First-principles data

Crystal; Space group; System; Theory; Remark; Result
KSrNbPO6; F-43m; neutral interstitial hydrogen atom, supercell size: 40 atoms; PBEsol; -; density of states within about 0.4 eV of the Fermi level 0.315 states/eV per atom
Au; Cmcm; under +0.8% of biaxial strain in the (11-20) plane; AM05; doubtful; density of states within about 0.4 eV of the Fermi level 0.291 states/eV per atom
LuNi2B2C (lutetium nickel borocarbide); I4/mmm; -; PBEsol; doubtful; density of states within about 0.4 eV of the Fermi level 0.388 states/eV per atom
InAlPSb; R3m; neutral missing antimony atom, supercell size: 28 atoms; LDA; -; density of states within about 0.4 eV of the Fermi level 0.168 states/eV per atom
tetragonal YBa2Cu3O6; -; -; PBEsol; -; density of states within about 0.4 eV of the Fermi level 0.240 states/eV per atom
TiTaCN; R3m; -; r2SCAN; -; density of states within about 0.4 eV of the Fermi level 0.322 states/eV per atom
PtPdSi; I-4m2; -; PBEsol; -; density of states within about 0.4 eV of the Fermi level 0.392 states/eV per atom
Ni4As3Bi; Pmm2; -; revPBE; -; density of states within about 0.4 eV of the Fermi level 0.637 states/eV per atom
ScCd3; P63/mmc; lutetium-for-scandium substitution, 1 of 6 replaced; optB88-vdW; -; density of states within about 0.4 eV of the Fermi level 0.605 states/eV per atom
Zr3NbC4; R-3m; -; PBE; -; density of states within about 0.4 eV of the Fermi level 0.247 states/eV per atom
Ga4N3As; P3m1; Si substituting for As, 1 in 4; PBEsol; -; density of states within about 0.4 eV of the Fermi level 0.096 states/eV per atom
TiRuIr2O8; Pmmm; nitrogen-for-oxygen substitution (next to 2 Ir and 1 Ru), 1 of 16 replaced; PBE; -; density of states within about 0.4 eV of the Fermi level 0.501 states/eV per atom
Cd4TeSe3; Pm-3m; -; PBE; doubtful; density of states within about 0.4 eV of the Fermi level 0.211 states/eV per atom
InGaPSb; R3m; neutral native indium interstitial, supercell size: 28 atoms; LDA; -; density of states within about 0.4 eV of the Fermi level 0.169 states/eV per atom
Mo2CB; R-3m; neutral missing boron atom, supercell size: 28 atoms; r2SCAN; -; density of states within about 0.4 eV of the Fermi level 0.475 states/eV per atom
α-SnO; P4/nmm; P substituting for O, 1 in 16; r2SCAN+rVV10; -; density of states within about 0.4 eV of the Fermi level 0.098 states/eV per atom
BaPtSi3; I4mm; -; LDA; -; density of states within about 0.4 eV of the Fermi level 0.329 states/eV per atom
Zr3C2; R-3c; -; PBEsol; -; "density of states within about 0.4 eV of the Fermi level 0.608 states/eV per atom; shear modulus (Hill average) 83.04 GPa; Young's modulus (Hill average) 216.7 GPa; elastic constant C11 285.2 GPa; elastic constant C12 158.7 GPa; elastic constant C13 110.3 GPa"
Pb2TiNbO6; P4/mmm; neutral native oxygen interstitial, supercell size: 30 atoms; PBEsol; doubtful: the average over energy may be far from the value at the Fermi level itself, and can even change the other way; density of states within about 0.4 eV of the Fermi level 0.118 states/eV per atom
ZrMoSe4; P-6m2; -; GFN1-xTB (tight binding); doubtful: it relaxed to a cell whose proportions differ from the given one's by over 8%; density of states within about 0.4 eV of the Fermi level 0.378 states/eV per atom
Zr2TiNiSi4; Pm; gallium-for-silicon substitution (10-fold site), 25% Ga doping; r2SCAN+rVV10; -; density of states within about 0.4 eV of the Fermi level 0.494 states/eV per atom
LiScTaS4; P2/m; chlorine-for-sulfur substitution (5-fold site), 25% Cl doping; rev-vdW-DF2; -; density of states within about 0.4 eV of the Fermi level 0.386 states/eV per atom
LaNiBN; P4/nmm; Al substituting for Ni, 1 in 8; LDA; -; density of states within about 0.4 eV of the Fermi level 0.389 states/eV per atom
Nb4AlC3 MAX phase; -; silicon-for-aluminum substitution, 16.7% Si doping; PBE; -; density of states within about 0.4 eV of the Fermi level 0.328 states/eV per atom
WGe2 (tungsten digermanide); I4/mmm; gallium-for-germanium substitution, 1 of 18 replaced; optB88-vdW; -; density of states within about 0.4 eV of the Fermi level 0.294 states/eV per atom
Al2NAs; P3m1; -; LDA; -; density of states within about 0.4 eV of the Fermi level 0.105 states/eV per atom
NaAlSi; P4/nmm; -; r2SCAN; -; density of states within about 0.4 eV of the Fermi level 0.109 states/eV per atom
TaFe2; Fd-3m; neutral iron-on-tantalum antisite, supercell size: 24 atoms; PBE; -; "density of states within about 0.4 eV of the Fermi level 1.216 states/eV per atom; spin polarisation near the Fermi level -13.20 %; largest spin moment on one atom 2.336 μB"
GaAl3N2As2; R3m; neutral arsenic-on-aluminum antisite (site 3 of 3), supercell size: 32 atoms; PBEsol; doubtful; density of states within about 0.4 eV of the Fermi level 0.193 states/eV per atom
Co2AlSi2; P-3m1; gallium-for-aluminum substitution, 1 of 6 replaced; PW91; -; density of states within about 0.4 eV of the Fermi level 0.330 states/eV per atom
B2 AuZn; Pm-3m; -; WC; -; density of states within about 0.4 eV of the Fermi level 0.234 states/eV per atom
MgHfRe2Fe2; Pm; -; rev-vdW-DF2; -; "density of states within about 0.4 eV of the Fermi level 0.944 states/eV per atom; spin polarisation near the Fermi level -6.14 %; largest spin moment on one atom 1.087 μB"